1. elementary step Mo(C6H6)(CO)* + * → Mo(CO)* + C6H6* on Mo(110): rev-vdW-DF2 (remark: this method puts whole depositions too far uphill; close to its periodic image, so may depend on the cell's size) reaction energy for separately adsorbed reactants and products 0.44 eV
2. one Ni atom on free-standing monolayer 1H-NbS2 with two S vacancies, one in each face and as close as they can be: RPBE on rev-vdW-DF2 geometries (remark: the same calculation in r2SCAN+rVV10 missed its lab check) binding energy at the global-minimum site with respect to the free atom, positive if bound 4.06 eV, ETS (through-sheet penetration, free atom = 0) -2.88 eV, lowest-energy-site energy with respect to an adatom on the pristine monolayer -0.34 eV, saddle-point energy for permeation through the sheet, relative to an adatom on the pristine sheet 0.84 eV
3. perovskite-type SrTiO3 in which barium replaces 4 of the strontium atoms in 8 formula units, one quasi-random cell, (001) film at +3% biaxial strain, space group Ama2, pseudocubic axes a ≤ b: LDA (remark: the same calculation in r2SCAN+rVV10 missed its lab check; for one orientation of the dopants; the cell is polar, so this may be a frozen ferroelectric's response; r2SCAN+rVV10 missed a lab check of how strain shifts anatase's soft mode; omits the quantum motion that keeps real SrTiO3 non-polar) a-axis soft-mode frequency 136 cm^-1, ω_soft (E ∥ b) 136 cm^-1, soft-mode wavenumber along c 148 cm^-1, relative contribution of the soft mode to the lattice dielectric constant along a 0.18, relative weight of the soft mode in the phonon part of the permittivity (E ∥ b) 0.18, fractional soft-mode contribution to ε_ion along c 0.25
4. gas-phase dissociative ionization e⁻ + AlCl(OEt) → Al(OEt) + Cl⁺ + 2 e⁻: ωB97M-V//ωB97X-D3(BJ) (remark: not checked against measurements) thermochemical onset at 0 K 15.81 eV
5. added oxygen atom in amorphous Ru50Ta50, in one cell, at the highest saddle of the easiest endless path, with nearby atoms Ta 2.01, Ta 2.05, Ru 2.11, Ru 2.29 Å away, without zero-point energy: PBEsol on rescaled r2SCAN geometries (remark: not checked against measurements; for H in metallic glasses such barriers are mostly above the measured ones; a learned potential made the glass) per-atom permeation barrier with respect to gaseous triplet O2 -1.49 eV, diffusion energy barrier 1.73 eV
6. ZnGaInO4 [P2/m], Sb_{Ga}, Ga and Zn ordered in rows, charge +1, spin 1/2, about Cs symmetry, nucleus: Ga with 4 O at 1.87 to 1.91 Å, 3.28 Å from the atom with the most spin: DD-PBE0 on HSE06 geometries (remark: this charge is never the stable one; the isotropic part lacks core polarization) isotropic hyperfine parameter a(⁶⁹Ga) 42.1 MHz, ⁶⁹Ga anisotropic hyperfine parameter b (A∥ = a + 2b) 1.32 MHz
7. slab model of the monoclinic HfO2 (010) surface (P21/c, free-standing, 5 cation layers), nothing adsorbed on either face: r2SCAN+rVV10 (remark: this method missed its lab check; it may have no barrier to the lower form; only metastable) interlayer relaxation between cation layers 1 and 2 relative to the bulk (numbered from the surface with the higher vacuum level) -8.1 %, interlayer relaxation between cation layers 2 and 3 relative to the bulk (numbered from the surface with the higher vacuum level) 1.4 %, interlayer relaxation between cation layers 3 and 4 relative to the bulk (numbered from the surface with the higher vacuum level) -0.1 %, interlayer relaxation between cation layers 4 and 5 relative to the bulk (numbered from the surface with the higher vacuum level) -0.3 %
8. *CH3C(CH)CH2 → *CH3C(CH)CH + *H on the Al/Ir-terminated IrAl(110) facet: r2SCAN+rVV10//rev-vdW-DF2 (remark: the same calculation in rev-vdW-DF2 missed its lab check) energy barrier for the surface reaction from the adsorbed initial state 0.36 eV
9. gaseous CH3Cl, 10 Pa in 100 Pa of N2: unimolecular rate theory on ωB97M(2)//PBE0-D3(BJ) (remark: the same calculation in ωB97M-V missed its lab check on main-group rates) log10 of an upper bound on the summed rates of all one-step unimolecular decomposition channels in s⁻¹ at 100 °C -35.8, log10 of an upper bound on the summed rates of all one-step unimolecular decomposition channels in s⁻¹ at 200 °C -25.6, log10 of an upper bound on the summed rates of all one-step unimolecular decomposition channels in s⁻¹ at 300 °C -19.0, log10 of an upper bound on the summed rates of all one-step unimolecular decomposition channels in s⁻¹ at 400 °C -14.4
10. adsorbate-free (111) surface of CoSi2 with Si/Co/Si as its top three atomic layers, O atom (bonded to 2 O) of intact adsorbed O3, surface coverage 0.91 nm⁻²: PBEsol ΔSCF on r2SCAN+rVV10 geometries (remark: its lab check passed, but had no case like this; at best metastable, as a reacted form is lower) EB(O 1s) (EF = 0, calibrated to one experimental line) 532.08 eV
11. gaseous Al(N(CH3)2)2(HCOO): ωB97X-D3(BJ) dipole moment 1.24 D
12. a rearranged form of amorphous Si3N4 with F and NH, after replacing 5.2 N per nm² by 3 F each, 1.16 nm² cell: r2SCAN+rVV10 (remark: a rebuilt layer, which a real surface needn't reach; one patch of a glass that a learned potential made) highest occupied energy level in the top half of the slab with respect to vacuum -7.98 eV, lowest empty level of the top half of the slab, measured from vacuum -2.74 eV
13. Ru [P6_3/mmc], freestanding 1.07 nm thick membrane with (0001) surface orientation, made, slab of 5 atomic layers, ordered F adlayer (7.9 atoms/nm²) on the top surface: r2SCAN (remark: this method missed its lab check on elements' work functions) WF (avg. of top and bottom faces) 5.66 eV
14. bare tungsten(110), full inhibitor layer of dichlorodimethylsilane (bound by SiMe2Cl2 → SiC2H6* + 2 Cl*), 1.48 nm² surface unit cell, packing density 2.0 molecules/nm²: r2SCAN+rVV10 (remark: its electronic state is in doubt) mean d(Si-W) of the bonds to the surface 2.66 Å, mean d(C-W) of the bonds to the surface 2.61 Å, mean Bader charge of the largest adsorbed fragment of a molecule -0.17 e, change in surface dipole moment per simulation cell from the uninhibited surface (positive when its positive end faces outward) 0.78 e Å
15. gas-phase reaction SeCl(NEt2) → SeCl + NEt2: r2SCAN-D4//PBE0-D3(BJ) (remark: not checked against measurements) bond dissociation enthalpy, ΔH_298 213.2 kJ mol⁻¹
16. reaction Ti(N(CH3)2)2* + H* → Ti(N(CH3)2)* + HN(CH3)2* on Si/Ti-terminated C54-TiSi2(131) (axes a < b < c): harmonic transition-state theory on rev-vdW-DF2 (remark: this method missed its lab check on barriers; the saddle has no imaginary mode on a rigid slab; the surface itself rearranges; the saddle is only one stage's, and another may be higher; DFT didn't follow the whole path) lg(kf/s⁻¹) at 200 °C, site-normalised, unit coverages -4.6, lg(kf/s⁻¹) at 300 °C, site-normalised, unit coverages -1.7, lg(kf/s⁻¹) at 400 °C, site-normalised, unit coverages 0.4, log10 of the reverse rate constant in s⁻¹ at 300 °C, per site at unit coverages 6.9
17. gas-phase dissociative ionization e⁻ + AsH(NMe2) → As(NMe2) + H⁺ + 2 e⁻: ωB97M-V//ωB97X-D3(BJ) (remark: not checked against measurements; a ground state's spin is unsure) thermochemical onset at 0 K 16.38 eV
18. gas-phase reaction ZnEt2 + HF → ZnEtF + C2H6: transition-state theory on ωB97M-V//PBE0-D3(BJ) (remark: not checked against measurements; the barrier from the reactants' complex may be much higher) log10 k_eff (s⁻¹) per molecule at 100 Pa co-reactant pressure and 200 °C -0.6, log10 k_eff (s⁻¹) per molecule at 100 Pa co-reactant pressure and 300 °C 0.1, log10 k_eff (s⁻¹) per molecule at 100 Pa co-reactant pressure and 400 °C 0.5
19. Pca21-phase Hf0.5Zr0.5O2 doped with 3.12% La and 3.12% Al (cation-site basis) and containing 1.56% compensating O vacancies (O-site basis), unstressed, disorder represented by a single Hf15Zr15LaAlO63 quasirandom cell: LDA (remark: not checked against measurements) unit-cell parameter a 5.197 Å, lattice constant b 4.985 Å, lattice constant c 5.030 Å
20. initially bare cubic TaN(100), after replacing 1.3 N per nm² by 3 F each, 0.77 nm² cell: r2SCAN+rVV10 (remark: r2SCAN+rVV10's magnetism here may be an artefact; the starting surface has a lower form) average Bader charge on added F atoms coordinated to 1 Ta -0.70 e, average F-Ta distance for added F with 1 bonded Ta neighbors 1.906 Å
21. gallium zinc oxide (amorphous, 1 Ga per 2 Zn), O atom (bonded to 1 Ga and 2 Zn at 1.81 to 1.95 Å), undefected host, quenched structure no. 2: r2SCAN with semicore states (remark: such values missed their lab check; a learned potential made the glass) C_Q(¹⁷O) 4.43 MHz
22. gas-phase reaction Hf(vinyl)(NMe2)3 → Hf(NMe2)3 + vinyl: a collision-limit estimate on r2SCAN-D4//PBE0-D3(BJ) (remark: not checked against measurements) upper bound on log10(k∞/s⁻¹) at 200 °C -19.3, upper bound on log10(k∞/s⁻¹) at 300 °C -12.6, upper bound on log10(k∞/s⁻¹) at 400 °C -8.0
23. zinc-blende ZnSe [F-43m], Sb on Se's site: HSE06 (remark: the host's gap may be too narrow; not checked against measurements) ε(0/+) − Ev 0.47 eV, Ec − ε(0/+) 1.95 eV, ε(-/0) − Ev 0.98 eV, Ec − ε(-/0) 1.44 eV; vs measured: ZnSe (F-43m): defect level above the valence band 0.7 eV (for Sb, acceptor, on Se site, first of two levels), defect level above the valence band 1.3 eV (for Sb, acceptor)
24. OH-covered wurtzite CoO(0001) (5.7 bridging OH/nm²) as a model for the native oxide on Co, reaction O-H* + Hf(OiPr)4 → O-Hf(OiPr)3* + iPrOH (Hf(OiPr)4 = tetraisopropoxohafnium), supercell area 1.40 nm², p_gas = 10 Pa: transition-state theory on optB88-vdW//r2SCAN+rVV10 (remark: r2SCAN+rVV10 missed its lab check on sticking probabilities; includes a rearrangement of the surface; this method nearly closes the oxide's gap) log10 of the net rate per site in s⁻¹ at 150 °C, ignoring competing reactions 4.1, log10 of the net rate per site in s⁻¹ at 250 °C, ignoring competing reactions 4.1, log10 of the net rate per site in s⁻¹ at 350 °C, ignoring competing reactions 4.0, log10 of the net rate per site in s⁻¹ at 450 °C, ignoring competing reactions 4.0